DFT results

AuAg (space group R-3m, rhombohedral), neutral O at an interstitial site, 32-atom supercell, Ag-rich conditions | PBEsol (remark: doubtful: it includes the strain energy of another functional's geometry) | defect formation energy 0.7 eV
Ba3Sr (space group P63/mmc, hexagonal), neutral N at an interstitial site, 24-atom supercell, Sr-rich conditions | PBEsol | defect formation energy -1.2 eV
SnGe3Si2N8 (space group Pm, monoclinic), neutral vacancy on the N sublattice (site 4 of 8), 28-atom cell, chemical potentials of the pure elements | LDA | defect formation energy 1.9 eV
HfZrO4 (space group I41/a, tetragonal), neutral vacancy on the O sublattice, 24-atom cell, chemical potentials of the pure elements | PW91 (remark: doubtful: it includes the strain energy of another functional's geometry) | defect formation energy 6.0 eV